First-principles data

formula, case, functional, remark, Zr 3d chemical shift from the average binding energy in the bulk-like region of the amorphous ZrO2 in the absence of the defect [eV], initial-state contribution to the Zr 3d core-level shift relative to the mean line position inside defect-free amorphous ZrO2 [eV], "Zr 3d binding energy shift arising from final-state effects, relative to the average line inside the amorphous ZrO2 in the absence of the defect [eV]"
a-ZrO2 on a-Al2O3, Zr atom (bonded to 6 O at 2.00 to 2.30 Å; 2.5 Å from the defect's centre; 5.0 Å into the amorphous ZrO2 from the interface) at an O vacancy (charge +2; 3.1 Å into the amorphous ZrO2 from the interface) in a stack, PBEsol ΔSCF on HSE06 geometries, atoms' shifts narrowly missed their lab check; one small model of the interface; includes a wider rearrangement of the stack, 0.24, 0.23, 0.01